DFT results

## gas-phase ion-pair formation e⁻ + YCl2(NHMe) → YCl2⁻ + NHMe⁺ (rearranged) + e⁻
r²SCAN-D4//ωB97X-D3(BJ) results
remark: not checked against measurements
Eth (thermochemical, 0 K): 8.84 eV